Q: What does harmonic transition-state theory on rev-vdW-DF2 give for cyclo[CH(SiH)CHCHCHCH](ads) → Cp(ads) + SiH(ads) on the mixed Ru/Si-terminated (110) surface of CsCl-structured RuSi (remark: this method missed its lab check on barriers; the saddle has no imaginary mode on a rigid slab)?
A: The log10 of the forward rate constant in s⁻¹ (200 °C) is 5.5, the log10 of the forward rate constant in s⁻¹ (300 °C) is 6.8, the log10 of the forward rate constant in s⁻¹ (400 °C) is 7.7 and the log10 of the backward rate constant in s⁻¹ (300 °C, per site at unit coverages) is 10.7.

Task: estimate the ωB97M-V//PBE0-D3(BJ) result for the gas-phase reaction In(NMe2) → InH + MeN=CH2 (remark: not checked against measurements).
Answer: reaction enthalpy at 298 K 139.3 kJ/mol, Gibbs energy of reaction at 298 K and 1 bar 97 kJ/mol, Gibbs energy of reaction at 500 K and 1 bar 67 kJ/mol and Gibbs energy of reaction at 700 K and 1 bar 38 kJ/mol

Q: What does r²SCAN on HSE06 geometries give for La on Zr's site in monoclinic ZrO2 (P21/c) (charge +2, spin 3/2, about C1 symmetry, nucleus: O with 3 Zr at 2.09 to 2.27 Å and 1 O at 2.31 Å, 5.33 Å from the atom with the most spin) (remark: a lower, rearranged state exists; in a test radical the isotropic part was over 25% off the all-electron value)?
A: The isotropic ¹⁷O hyperfine coupling a is -23.4 MHz and the axial ¹⁷O hyperfine coupling b (A∥ = a + 2b) is -21.4 MHz.

Task: estimate the HSE06 hybrid DFT result for Au on C's site in 4H-SiC (P63mc) (on the 2b site with 4 Si neighbours at a mean 1.88 Å) (remark: a further charge may be stable).
Answer: highest stable charge 3 e and lowest stable charge -1 e

Task: estimate the HSE06 hybrid DFT result for V_O + F near the interface of a-SiO2 on a-InGaZnO4 (model 2) (1.2 angstroms inside the InGaZnO4 (amorphous) from interface 1) (remark: one site in one model).
Answer: net spin moment (charge state +1) 0.00 μB, length of the F atom's shortest bond, to Zn (charge state +1) 1.995 Å and intrinsic atomic orbital (IAO) charge of the F atom (charge state +1) -0.69 e

Task: estimate the DD-RSH-CAM result for bismuth replacing sulfur (BiS) in 2H-MoS2.
Answer: distance from the Bi atom to its nearest neighbour, Mo (charge 0) 2.82 Å and displacement of the Bi atom from the lattice site (charge 0) 0.51 Å

Q: What does HSE06 hybrid DFT give for substitutional defect H_S in an unsupported 1T-PtS2 sheet one monolayer thick (remark: a hybrid suits the metal reservoir poorly; not checked against measurements)?
A: The formation energy when neutral (from H2 gas and α-S) is 1.98 eV.

Q: What does HSE06 ΔSCF on r²SCAN+rVV10 geometries give for a Co atom (bonded to N and 3 C) of gaseous tricarbonyl(nitrosyl)cobalt (Co(CO)3(NO)) (free molecule) (remark: less sure for a transition metal in a compound)?
A: The core-level Co 2p3/2 binding-energy shift (relative to Co bonded to 7 C in gaseous CoCp(CO)2) is 1.09 eV.

Q: What does r²SCAN on r²SCAN+rVV10 geometries give for a surface Cu atom (bonded to 11 Cu; 1.1 Å below the surface's top heavy atom; one of 12 alike) of bare Cu(110)?
A: The Bader charge of Cu (ground state) is -0.01 e and the Bader charge of Cu (with the core hole, counting its charge) is 0.50 e.

Q: What does PBEsol ΔSCF on r²SCAN+rVV10 geometries give for an N atom (bonded to 2 C and Hf; N-C 1.45 Å, N-Hf 2.14 Å) of intact adsorbed Hf(NMe2)4 on Ru(0001) with one fcc-bound H atom per top-layer Ru atom (coverage = 0.99/nm2) (remark: its lab check passed, but had no case like this; partly dissociated, with a bond stretched by over 18%; a bond of the surface opens)?
A: The core-level N 1s binding energy (from the Fermi level, calibrated to one measured line) is 397.45 eV.

Q: What does HSE06 hybrid DFT give for near-interfacial V_O in an amorphous HfO2/InGaZnO4 bilayer, both layers amorphous (mixed Ga/In/Zn coordination (2/1/1), 5.1 Å inside a-InGaZnO4 from interface 1, EF at the top of the a-InGaZnO4 valence band, μ set by molecular O2) (remark: one site in one model; the defect moves or rebonds away from this site; not converged with the cell's size; a lower structure may be missing; not checked against measurements)?
A: The formation energy (charge +2) is -2.61 eV.

Task: estimate the r²SCAN+rVV10//rev-vdW-DF2 result for the breakup of surface-bound CH3NC into an adsorbed CH2NC fragment and one hydrogen adatom on the scandium/silicon-terminated (010) face of ScSi (c the shortest axis, b the longest) (remark: not checked against measurements).
Answer: reaction energy (each species adsorbed separately) 0.38 eV

Task: estimate the r²SCAN+rVV10 result for the reaction Ta(NMe2)5 → Ta(NMe2)4* + NMe2* (with one of the surface's OH pulled off it and onto the Ta, so that the unit has no bond to the surface; Ta(NMe2)5 = pentakis(dimethylamido)tantalum) on amorphous HfO2 surface with an OH density of 6.7 nm⁻² (1.19 nm² supercell) (remark: not checked against measurements; a product has no bond to the surface, and might desorb; one patch of a glass that a learned potential made).
Answer: reaction energy (from the separated reactants to the adsorbed products) -0.97 eV

Q: What does PBEsol ΔSCF on r²SCAN+rVV10 geometries give for a surface Al atom (bonded to 5 O, and to O of the adsorbate; 2.0 Å below the adsorbate-free surface's top heavy atom) beside intact adsorbed iPrOH on amorphous Al2O3 with 7.2 OH per nm² (coverage 0.90 per nm²) (remark: one small patch, and a learned potential made the glass; the surface is metastable, as it has a lower form)?
A: The core-level Al 2p3/2 binding-energy shift (relative to the substrate's own line) is 0.67 eV.

Task: estimate the harmonic transition-state theory on r²SCAN+rVV10//rev-vdW-DF2 result for the reaction Ir(CH3C(O)CC(CH3)O)(acac)2* → Ir(acac)2* + CH3C(O)CC(CH3)O* on Ir(111) (acac: acetylacetonate) (remark: the same calculation in rev-vdW-DF2 missed its lab check on barriers).
Answer: log10 of the forward rate constant in s⁻¹ (200 °C) 5.4, log10 of the forward rate constant in s⁻¹ (300 °C) 6.8, log10 of the forward rate constant in s⁻¹ (400 °C) 7.8 and log10 of the backward rate constant in s⁻¹ (300 °C, per site at unit coverages) 1.6

Q: What does PBEsol on r²SCAN geometries give for the recoil ejection of Si from the surface of NH2- and NH-terminated a-Si3N4 (rearranged structure) (Si recoil perpendicular to and away from the surface, site 3.29 Å below the outermost atom, 4 Si–N surface bonds, cell area 1.16 nm², 0 K) (remark: not checked against measurements; a learned potential made the glass)?
A: The frozen-atom removal energy (to take neutral Si far away with every atom frozen) is 15.44 eV.

Task: estimate the r²SCAN-D4/SMD//B3LYP-D4 result for the solution-phase reaction H2O2 + SiH(OSiH3)3 → Si(OOH)(OSiH3)3 + H2 (solvent: water) (1 mol dm⁻³ in pure water, undissociated forms, no explicit solvent) (remark: checked against only a few measurements).
Answer: Gibbs energy of reaction at 25 °C -68.9 kJ/mol

Q: What does r2SCAN meta-GGA give for fluorine replacing oxygen (FO) in quartz (SiO2) (#154) (total spin moment of 1 μB in the 0 charge state and 0 μB in the -1 charge state, with a metastable structure in the -1 charge state) (remark: one charge is never the lowest (negative U); such energies were too low in their lab check)?
A: The vertical photoionization energy (electron release from charge -1) is 2.95 eV and the vertical emission energy if radiative (hole capture at charge -1) is 3.66 eV.

Task: estimate the ωB97M-V//ωB97X-D3(BJ) result for an intermediate of the gas-phase reaction Hf(CH3O)(MeCp)2(CH3) + cyclo[NHSiH2NHSiH2] → Hf(NHSiH2NHSiH2OCH3)(MeCp)2(CH3) (singlet, with both the old and the new bonds; second reactant: a molecular model of a silazane ring of two Si; surface modeled: silicon nitride) (remark: not checked against measurements; a structure keeps a stray imaginary mode).
Answer: enthalpy at 298 K relative to the separated reactants -67.2 kJ/mol

Q: What does r²SCAN+rVV10 give for Gd-doped tetragonal (P42/nmc) HfO2 with Gd on 12.5% of cation sites and compensating vacancies on 3.12% of O sites (polar-phase (001) in-plane lattice, ε∥ = 0%, this phase in its lowest-energy epitaxial orientation, single quasirandom Hf28Gd4O62 supercell) (remark: the tetragonal cell is distorted, and is tetragonal only on average)?
A: The volume per cation site is 34.06 Å³ and the mean in-plane stress (positive if tensile) is 0.7 GPa.

Q: What does DD-RSH-CAM give for the argon interstitial (Ar_i) in zincblende AlAs (#216)?
A: The distance from the Ar atom to its nearest neighbour, Al (charge 0) is 2.58 Å.

Task: estimate the HSE06 hybrid DFT result for the ruthenium interstitial (Ru_i) in In4AsP3 (#215) (atomically ordered alloy).
Answer: distance from the Ru atom to its nearest neighbour, P (charge +2) 2.74 Å, distance from the Ru atom to its nearest neighbour, P (charge +1) 2.34 Å and distance from the Ru atom to its nearest neighbour, P (charge 0) 2.42 Å

Q: What does ωB97M-V//ωB97X-D3(BJ) give for the gas-phase dissociation SiH3(nBu) → SiH2(nBu) + H (remark: not checked against measurements)?
A: The bond dissociation energy at 0 K is 3.97 eV.

Task: estimate the scalar-relativistic Hartree-Fock result for an isolated system of one neutral zirconium atom and one neutral osmium atom (lowest-energy state found, with respect to the isolated atoms) (remark: not checked against measurements).
Answer: interaction energy (0.35 Å apart) 10236.1 eV, interaction energy (0.4 Å apart) 7034.4 eV, interaction energy (0.45 Å apart) 4932.7 eV, interaction energy (0.5 Å apart) 3480.6 eV, interaction energy (0.6 Å apart) 1850.0 eV and interaction energy (0.7 Å apart) 1063.3 eV